DFT results

amorphous Al2O3 with an AuSn metal gate | r2SCAN with HSE06 band edges (remark: a learned potential made the glass; doubtful) | Schottky barrier height for holes: 4.132 eV
amorphous HfO2 with a crystalline Au3Ta metal gate | r2SCAN with HSE06 band edges (remark: a learned potential made the glass; doubtful) | Schottky barrier height for holes: 3.585 eV
amorphous ZrO2 with a largely disordered LaNb metal gate, with 7 O/nm² at the interface | r2SCAN with HSE06 band edges (remark: a learned potential made the glass; doubtful) | Schottky barrier height for holes: 4.40 eV
amorphous HfO2 with a Hf3Nb metal gate | r2SCAN with HSE06 band edges (remark: a learned potential made the glass; doubtful) | Schottky barrier height for holes: 4.298 eV
amorphous Al2O3 with a PbSi3 metal gate | r2SCAN with HSE06 band edges (remark: a learned potential made the glass; doubtful) | Schottky barrier height for holes: 4.087 eV
amorphous HfO2 with a crystalline PdRu metal gate | r2SCAN with HSE06 band edges (remark: a learned potential made the glass; doubtful) | Schottky barrier height for holes: 3.095 eV
amorphous Al0.8Ta0.2O1.7 gate dielectric on 4H-SiC | r2SCAN with hybrid band edges (remark: a learned potential made the glass) | hole tunneling barrier: 2.682 eV
crystalline ZrN on amorphous ZrO2 | r2SCAN with HSE06 band edges (remark: a learned potential made the glass; doubtful) | Schottky barrier height for holes: 4.274 eV
amorphous HfO2 with a crystalline HfN metal gate, with 2 O/nm² at the interface | r2SCAN with HSE06 band edges (remark: a learned potential made the glass; doubtful) | Schottky barrier height for holes: 4.312 eV
amorphous ZrO2 with a crystalline Mo3VN4 metal gate | r2SCAN with HSE06 band edges (remark: a learned potential made the glass; doubtful) | Schottky barrier height for holes: 4.068 eV
Sn (101)/ML PbI2 | r2SCAN+rVV10 with HSE06 band edges (remark: this method failed a lab check: a barrier's change between two contacts, against spectra) | Schottky barrier height for holes: 2.675 eV
amorphous Al2O3 with a Zr3In metal gate | r2SCAN with HSE06 band edges (remark: a learned potential made the glass; doubtful) | Schottky barrier height for holes: 4.663 eV